interstitial O in amorphous InGaZnO4 of low density (5.53 g/cm³), at a site where it rests at charge 0 as a peroxide ion, with O bonded to Ga at 1.91 Å, Zn at 2.02 Å, and O bonded to Zn at 1.90 Å, In at 2.20 Å by HISS (remark: a learned potential made the glass; not checked against measurements, and a related check on crystals missed; a single hole may be bound too weakly; one site in one model; includes a lasting rearrangement of the glass; a lower form of another sort isn't counted) → correlation energy U -1.00 eV